{"formula": "reduced-density amorphous InGaZnO4 (ρ = 5.24 g cm⁻³)", "case": "O atom (neighbours Ga at 1.85 Å (which has 4 O), Zn at 1.94 Å (4 O), In at 2.15 Å (4 O); 2.47 Å from the defect) at an O vacancy (charge +2; the missing O was bonded to 1 In, 1 Ga and 1 Zn; nearest metals In at 2.3 Å, Zn at 2.4 Å, Ga at 2.8 Å, In at 3.1 Å and Ga at 3.4 Å), convolved with a 1 eV broadening function, energies calibrated on the observed peak of ZnO", "xc": "r²SCAN with half a core hole", "remark": "not checked against measurements; a learned potential made the glass", "maximum cross-section σ_max of the 1st of 3 O K-edge absorption peaks [Mb]": 0.92, "O K-edge absorption cross section at the 2nd of 3 peaks [Mb]": 1.13, "photoabsorption cross-section σ at the 3rd of 3 O K-edge peaks [Mb]": 0.51}